Simulation summary

Within PET-OMat-S (machine-learned potential), Mg4NiGa (I422) (remark: without LO-TO splitting) is found to have a maximum zone-center phonon frequency (no LO-TO splitting) of 282 cm^-1.

Sr3SSe2 (P-3m1) was studied in DFT-HSE06, where its calculated band gap Eg equals 3.2 eV.

Co2TiSi2 (I4/mmm) was studied in PET-OMat-S (machine-learned potential), where its ΔEf equals -0.6 eV per atom.

SiGe4C (P3m1) was studied in HSEsol, where its wavenumber of the lowest-lying optical phonon at the Brillouin zone centre (negative if imaginary) equals 67.61 cm^-1.

Within DFT-r2SCAN, TiAgF6 (P-1) is found to have a calculated band gap Eg of 0.7 eV.

Within rVV10, Nb2Mo2V3CrC4 (I4mm) is found to have a density of states N(E) averaged over approximately EF ± 0.4 eV of 0.615 states/eV per atom.

Within DD-RSH-CAM, Bi4Se3O4 (Amm2) (under biaxial strain of -1.2% in the (010) plane) is found to have a calculated direct gap Eg,dir of 1.689 eV.

Pb3SnS4 (C2/m) (under biaxial strain of -0.75% in the (001) plane) was studied in DFT-PBEsol (remark: without LO-TO splitting), where its maximum zone-center phonon frequency (no LO-TO splitting) equals 234 cm^-1.

Within DFT-HSE06, LiCuGa2Se4 (I-42m) (in the LiCuAl2Se4 lattice) is found to have a calculated band gap Eg of 1.7 eV.

Y3GaSe2 (Immm) (under biaxial strain of +2% in the (001) plane) was studied in DFT-HSE06, where its V/N equals 25 Å^3/atom.

ordered Sc0.25Ga0.25Al0.5N (Pm) (under biaxial strain of -1% in the (100) plane) was studied in mBJ, where its calculated direct gap Eg,dir equals 4.511 eV.

Within DFT-r2SCAN, Zn2SSe (P-4m2) is found to have a calculated direct gap Eg,dir of 2.175 eV.